Computed values

formula & case & functional & remark & result \\
\hline
single O$_2$ molecule on a suspended graphene membrane with one hydrogen-passivated pore (six atoms of one ring removed, 6 edge sites, one H per site) & - & r²SCAN+rVV10 & r2SCAN+rVV10 missed its lab check on the few such cases measured; the gas may also react with the sheet & potential energy at the permeation saddle point relative to infinite gas–sheet separation 1.02 eV; physisorption binding energy E$_b$ (negative for a bound state) -0.160 eV; permeation barrier height E(TS) − E(physisorbed) 1.18 eV \\
one O2 molecule on free-standing monolayer 1H-MoS2 with a vacancy of one Mo and three of its S neighbours (cut from the upper face) & - & rev-vdW-DF2 on r²SCAN+rVV10 geometries & r2SCAN+rVV10 missed its lab check on the few such cases measured; the defect has reconstructed, with an atom moved to another site; one such state, which may not be the lowest & E(dissociated, chemisorbed) − E(free gas + sheet) -4.13 eV \\
one CH4 molecule on free-standing monolayer h-BN with a 16-atom hole (four rings, fused as in pyrene) whose 10 rim atoms each carry one H & the relaxed defect's two sides differ, and one is called the upper & HSE06-D3(BJ) on r²SCAN+rVV10 geometries & r2SCAN+rVV10 missed its lab check on the few such cases measured; the top lies outside the opening, and another way may avoid it; partly strain, at r2SCAN+rVV10's lattice constant; only a gas that has settled in a well meets a barrier & potential energy at the permeation saddle point relative to infinite gas–sheet separation -0.098 eV \\